First-principles data

[rev-vdW-DF2//r2SCAN+rVV10] trimethylaluminium on clean InP(110), coverage 0.68 per nm², intact (remark: the same calculation in r2SCAN+rVV10 missed its lab check): ΔE_ads relative to ½ Al2(CH3)6(g) = -0.75 eV
[RPBE//r2SCAN+rVV10] Ga-adatom-stabilized clean GaN(0001)-(2×2) surface, reaction InCH3(g) → InCH3* (adsorption of a growth species), 1.05 nm² cell (remark: not checked against measurements): E_ads (negative for exothermic adsorption) = -1.61 eV
[BEEF-vdW on rescaled rev-vdW-DF2 geometries] atomic O on the Al/Ni-terminated NiAl(110) surface, 1.4 O atoms/nm², most stable site (remark: the same calculation in rev-vdW-DF2 missed its lab check on pure metals): binding energy of O on the surface with respect to gaseous H2O − H2 (negative when exothermic) = -0.75 eV
[rev-vdW-DF2//r2SCAN+rVV10] AlCl3(ads) on Si0.5Ge0.5(100)-(2×1)-H, with two H per dimer, one on each atom, coverage 0.82 per nm², intact (remark: not checked against measurements; one random arrangement of the alloy): adsorption energy relative to ½ Al2Cl6 = -0.14 eV
[ωB97M-V//r2SCAN+rVV10] AlMe2Cl adsorbed on dried amorphous SiO2, with strained, exposed Si and 1.4 free OH per nm², coverage 0.69 per nm², intact (remark: the same calculation in r2SCAN+rVV10 missed its lab check; one small patch, and a learned potential made the glass; the surface is metastable, as it has a lower form; at best metastable, as a reacted form is lower in r2SCAN+rVV10): ΔE_ads relative to ½ [Al(CH3)2Cl]2(g) = -1.06 eV
[r2SCAN+rVV10] AlCl3 on fluorinated alpha-Al2O3(0001) with 15.3 bridge-bonded F per nm², coverage 0.73 per nm², intact (remark: not checked against measurements): adsorption energy relative to ½ Al2Cl6 = 0.31 eV
[ωB97M-V//r2SCAN+rVV10] AlMe2Cl adsorbed on bare tetragonal SrTiO3(001), TiO2-ended, coverage 0.83 per nm², intact (remark: not checked against measurements; partly dissociated, with a bond stretched by over 18%; the real surface's reconstruction is left out; at best metastable, as a reacted form is lower in r2SCAN+rVV10): ΔE_ads relative to ½ [Al(CH3)2Cl]2(g) = -2.24 eV
[r2SCAN+rVV10] clean (110) surface of GaP, reaction InCl(g) → InCl* (adsorption of a growth species), 1.25 nm² cell (remark: not checked against measurements): adsorption energy (negative if bound) = -1.27 eV
[HSE06-D3(BJ) on r2SCAN+rVV10 geometries] one Cl2 molecule on free-standing monolayer h-BN with a triangular nine-atom hole (six B and three N) whose 9 rim atoms each carry one H (remark: r2SCAN+rVV10 missed its lab check on the few such cases measured; the gas may also react with the sheet): physisorption energy (negative if bound) = -0.280 eV
[HSE06-D3//r2SCAN+rVV10] AlMe2Cl adsorbed on fluorinated bixbyite In2O3(111), with 3.4 bridging F per nm², coverage 0.56 per nm², intact (remark: not checked against measurements; at best metastable, as a reacted form is lower in r2SCAN+rVV10): ΔE_ads relative to ½ [Al(CH3)2Cl]2(g) = -1.79 eV
[HSE06-D3//r2SCAN+rVV10] Al(CH3)3 on mono-H-terminated Ge(100)-2×1 (one H per dimer atom), coverage 0.78 per nm², intact (remark: not checked against measurements): ΔE_ads relative to ½ Al2(CH3)6(g) = -0.18 eV
[ωB97M-V//r2SCAN+rVV10] AlMe3 adsorbed on fluorinated MgO(111), with 13.1 bridging F per nm², coverage 1.09 per nm², intact (remark: not checked against measurements): ΔE_ads relative to ½ Al2(CH3)6(g) = 0.02 eV
[BEEF-vdW on rescaled rev-vdW-DF2 geometries] atomic O on the Ta(110) surface, 1.6 O atoms/nm², most stable site (remark: the same calculation in rev-vdW-DF2 missed its lab check on pure metals): binding energy of O on the surface with respect to gaseous H2O − H2 (negative when exothermic) = -2.63 eV
[RPBE-D3//r2SCAN+rVV10] AlMe3 adsorbed on AlN(10-10), with one OH on each top Al and one H on each top N, coverage 1.08 per nm², intact (remark: not checked against measurements; the surface is metastable, as it has a lower form): ΔE_ads relative to ½ Al2(CH3)6(g) = -0.74 eV
[r2SCAN+rVV10] Si(100)-(2×1) with one H on each dimer atom, with adsorbed AlMe2Cl, coverage 0.85 per nm², intact (remark: not checked against measurements): ΔE_ads relative to ½ [Al(CH3)2Cl]2(g) = 0.13 eV
[rev-vdW-DF2//r2SCAN+rVV10] AlMe2Cl adsorbed on a free monolayer of WSe2, coverage 0.66 per nm², intact (remark: not checked against measurements): ΔE_ads relative to ½ [Al(CH3)2Cl]2(g) = 0.12 eV
[vdW-DF2] Re(0001) with adsorbed AlCl3 and no other surface species or termination layer, coverage 0.95 per nm², intact (remark: the same calculation in r2SCAN+rVV10 missed its lab check): adsorption energy relative to ½ Al2Cl6 = -0.91 eV
[r2SCAN+rVV10 on rescaled rev-vdW-DF2 geometries] adsorbed C atom on CoSi(100) with mixed Co–Si termination, 1.3 C atoms/nm², most stable site (remark: the same calculation in rev-vdW-DF2 missed its lab check on pure metals; the slab may have a lower magnetic state; the clean slab may be magnetic): adsorption energy E_ads of C referenced to CH4(g) − 2 H2(g) (negative when exothermic) = 2.89 eV
[ωB97M-V//r2SCAN+rVV10] AlMe2Cl adsorbed on GaAs(100)-(2×2), ending in As-S pairs, coverage 0.78 per nm², intact (remark: not checked against measurements): ΔE_ads relative to ½ [Al(CH3)2Cl]2(g) = -0.66 eV
[ωB97M-V//r2SCAN+rVV10] AlMe3 adsorbed on bare wurtzite ZnO(10-10), coverage 0.75 per nm², intact (remark: not checked against measurements; at best metastable, as a reacted form is lower in r2SCAN+rVV10): ΔE_ads relative to ½ Al2(CH3)6(g) = -2.02 eV
[RPBE-D3//r2SCAN+rVV10] AlCl3 adsorbed on amorphous HfO2 with 6.7 OH per nm², coverage 0.84 per nm², intact (remark: not checked against measurements; one small patch, and a learned potential made the glass; a bond of the surface opens): adsorption energy relative to ½ Al2Cl6 = -1.90 eV
[r2SCAN+rVV10] AlCl3 adsorbed on fluorinated hexagonal La2O3(0001), with 15.0 F per nm², coverage 0.83 per nm², intact (remark: not checked against measurements; one of several forms of this termination; the surface is metastable, as it has a lower form; a bond of the surface opens): adsorption energy relative to ½ Al2Cl6 = -1.87 eV
[r2SCAN+rVV10 on rescaled rev-vdW-DF2 geometries] atomic B on the stepped Mo(321) surface, 1.8 B atoms/nm², most stable site (remark: the same calculation in rev-vdW-DF2 missed its lab check on pure metals): reaction energy ΔE of BH3(g) → B(ads) + 3/2 H2(g) (ΔE < 0 exothermic) = -1.31 eV
[RPBE on rescaled rev-vdW-DF2 geometries] atomic nitrogen on Rh(111), 1.8 N atoms/nm², most stable site (remark: the same calculation in rev-vdW-DF2 missed its lab check on pure metals): reaction energy ΔE of NH3(g) → N(ads) + 3/2 H2(g) (ΔE < 0 exothermic) = 0.68 eV